DFT results

Hf2Zn3Ga3 (Pmmm, #47) by r2SCAN meta-GGA -> imaginary part of the interband dielectric function at 0.5 eV 12, imaginary part of the interband dielectric function at 0.75 eV 12, imaginary part of the interband dielectric function at 1 eV 11, imaginary part of the interband dielectric function at 1.25 eV 11, imaginary part of the interband dielectric function at 1.5 eV 14, imaginary part of the interband dielectric function at 2 eV 23
C11H14N4O7 (P-1, #2) by r2SCAN+rVV10 -> E_f -0.21 eV atom⁻¹
YIrGe (Pnma, #62) by r2SCAN meta-GGA -> Ge 4p PDOS per atom integrated over occupied states 2.9, band center ε_4p − E_F of occupied Ge states -3.60 eV
Zr2Ir9Zn (P4/mmm) by r2SCAN meta-GGA -> V_zz at the Zr nucleus -0.80 ×10²¹ V/m², asymmetry parameter of the electric field gradient at Zr 0.00, absolute value of the nuclear quadrupole coupling constant of zirconium 3.42 MHz, highest nuclear quadrupole resonance frequency of zirconium 1.03 MHz, V_zz at the Zn nucleus 0.88 ×10²¹ V/m², asymmetry parameter of the electric field gradient at Zn 0.00